With HSE06, we obtain for Fe3 O6 Sr2 Te1 (I-42m, tetragonal) a calculated electronic band gap of 2.4 eV.
Calculations on S2 Te1 (P-3m1, trigonal) with r2SCAN+rVV10 yield a calculated electronic band gap of 0.4 eV.
Calculations on B1 Be1 O4 Y1 (I-4, tetragonal) with DD-RSH-CAM with spin-orbit coupling yield a calculated electronic band gap of 9.4 eV.
With r2SCAN+rVV10, we obtain for ZrNb2O5 (P-1) a calculated electronic band gap of 0.7 eV.
With HSE06, we obtain for K2 Si1 Zn1 (Cmcm, orthorhombic) a calculated electronic band gap of 0.8 eV.
Calculations on As2 Mn2 Sr1 (I4/mmm, tetragonal) with r2SCAN yield a calculated electronic band gap of 0.5 eV.
With r2SCAN, we obtain for La1 Mg1 O4 Y1 (Pnma, orthorhombic) a calculated electronic band gap of 4.4 eV.
With r2SCAN+rVV10, we obtain for AlTiSe3 (P63/mmc) a calculated electronic band gap of 0.0 eV.
With r2SCAN, we obtain for LaPd6Si3 (P63mc) a calculated electronic band gap of 0.0 eV.
With HSE06, we obtain for Cs1 Fe1 Mo1 O5 (P2_1, monoclinic) a calculated electronic band gap of 4.1 eV.
Calculations on ZrCo4Rh5 (P4/m) with r2SCAN yield a calculated electronic band gap of 0.0 eV.
With HSE06, we obtain for FeTaO4 (Cm) a calculated electronic band gap of 3.5 eV.
With HSE06, we obtain for BaLaTaVO6 (P1) a calculated electronic band gap of 2.0 eV.
Calculations on Ag1 Al1 Mn2 Te4 (I-42m, tetragonal) with HSE06 yield a calculated electronic band gap of 2.6 eV.
With r2SCAN, we obtain for As1 C1 Cr3 (Cmcm, orthorhombic) (no spin) a calculated electronic band gap of 0.0 eV.
With r2SCAN, we obtain for Cu9GeV3Se12 (Cmm2) a calculated electronic band gap of 0.2 eV.